Calculated properties

α-quartz GeO$_{2}$ (P3$_{1}$21, #152), K-for-Ge substitution (KGe); r²SCAN (remark: this charge state isn't settled); nearest-neighbour K–O distance, charge state +3 2.57 Å; K off-site displacement, q = +3 1.61 Å; nearest-neighbour K–O distance, charge state +2 2.48 Å; K off-site displacement, q = +2 1.73 Å; nearest-neighbour K–O distance, charge state 0 2.58 Å; K off-site displacement, q = 0 1.21 Å
hexagonal La$_{2}$O$_{3}$ (P$\bar{3}$m1, #164), K-for-La substitution (KLa); HSE06 (remark: this charge state isn't settled); nearest-neighbour K–O distance, charge state +2 2.44 Å; K off-site displacement, q = +2 0.24 Å; nearest-neighbour K–O distance, charge state +1 2.49 Å; K off-site displacement, q = +1 0.55 Å; nearest-neighbour K–O distance, charge state 0 2.42 Å; K off-site displacement, q = 0 0.24 Å
Dy$_{2}$O$_{3}$ (Ia$\bar{3}$, #206), K-for-Dy substitution (KDy), 8a site, CN = 6 (O), d$_{avg}$ = 2.28 Å; r²SCAN; nearest-neighbour K–O distance, charge state -1 2.55 Å; K off-site displacement, q = -1 0.01 Å